Calculated properties

compound	case	functional	remark	nuclear quadrupole coupling constant C_Q of ¹⁷O [MHz]
low-density a-InGaZnO4 (ρ = 5.24 g/cm³)	O atom (bonded to 2 Ga and 1 Zn at 1.83 to 1.93 Å), melt-quench model no. 8, without defects	r²SCAN with semicore states	such values missed their lab check; a learned potential made the glass	4.39